{"compound": "Cd4MgZnSe5Te", "space_group": "Cm", "method": "r2SCAN-L", "remark": "doubtful: it includes the strain energy of another functional's geometry", "energy of mixing from Cd4Zn2Se5Te and Cd4Mg2Se5Te in the Cm structure [meV/atom]": 8.950}